crystal & case & functional & remark & result \\
\hline
gaseous hydridodimethylaluminium (AlHMe2) & Al atom (bonded to H and 2 C), isolated, in vacuum & CCSD(T) with a fixed core hole on r²SCAN+rVV10 geometries & its lab check passed, but lacked some of these elements & ΔE$_{B}$(Al 2p3/2) relative to Al bound to 3 Cl in AlCl$_{3}$(g) -2.76 eV \\
(0001) face of low quartz (α-SiO$_{2}$), terminated by geminal silanols at 9.7 per nm² & Al atom (in C6H20AlN3; bonded to 3 N, and to O of the surface) of reacted Al(NMe2)3 (turned into C6H20AlN3 (with H2 from the slab, on O)), 0.70 nm⁻² coverage & HSE06 ΔSCF on r²SCAN+rVV10 geometries & not checked against measurements; other products may be lower & core-level Al 2p3/2 binding-energy shift (relative to Al bonded to 3 N in gaseous Al(NMe2)3) 1.52 eV \\
AlN(10-10) (clean surface) & Al atom (in C4H10AlO; bonded to O and C, and to 2 N of the surface) of reacted AlMe2(OiPr) (split into C4H10AlO (on Al and N) and CH3 (on Al)), 0.59 nm⁻² coverage & HSE06 ΔSCF on r²SCAN+rVV10 geometries & its lab check passed, but had no case like this; other products may be lower & binding energy offset of the aluminum 2p3/2 photoemission peak from the substrate's own peak 1.47 eV \\
fully NH-covered TiN(111), with NH on the N sites that continue the bulk lattice & Al atom (in AlCl2; bonded to 2 Cl, and to 2 N of the surface) of the adsorbed product of the step N-H* + AlCl3 → N-AlCl2* + HCl, 1.08 nm⁻² coverage & PBEsol ΔSCF on r²SCAN+rVV10 geometries & not checked against measurements; an idealized termination; the product may have lower forms & work-function-corrected Al 2p3/2 binding energy shift vs. Al with 3 bonded Cl neighbours in AlCl$_{3}$ vapour (Φ of the adsorbate-free surface added) -5.82 eV \\
pristine α-Al$_{2}$O$_{3}$(0001) & surface Al atom (bonded to 3 O, and to Cl of the adsorbate; 0.4 Å above the adsorbate-free surface's top heavy atom) beside reacted WOCl4 (split into Cl2OW (on Al and O) and 2 × Cl (on Al)), 0.73 nm⁻² coverage & PBEsol ΔSCF on r²SCAN+rVV10 geometries & its lab check passed, but had no case like this; other products may be lower & binding energy offset of the aluminum 2p3/2 photoemission peak from the substrate's own peak 0.43 eV \\